{"formula": "SnGe₂SiO₈", "sg": "C2/m, monoclinic", "case": "biaxial ε∥ = +0.5%, (001) plane", "xc": "r²SCAN", "maximum distance from O to its first-shell neighbors [Å]": 2.037, "lattice strain perpendicular to the (001) planes [%]": -0.508}
{"formula": "TiRu₃O₈", "sg": "C2/m, monoclinic", "case": "ε_[001] = -2%, uniaxial", "xc": "r²SCAN", "maximum distance from O to its first-shell neighbors [Å]": 2.009, "⟨ε⊥⟩ [%]": 0.816}
{"formula": "ordered Sn₀.₂₅Si₀.₇₅O₂", "sg": "Cmmm, orthorhombic", "case": "biaxial ε∥ = +1%, (001) plane", "xc": "PBE", "maximum distance from O to its first-shell neighbors [Å]": 2.206, "lattice strain perpendicular to the (001) planes [%]": -0.543}
{"formula": "ordered Ga₁.₅Al₀.₅O₃", "sg": "Cm, monoclinic", "case": "biaxial ε∥ = -1.5%, (010) plane", "xc": "PBEsol", "maximum distance from O to its first-shell neighbors [Å]": 2.062, "lattice strain perpendicular to the (010) planes [%]": 0.882}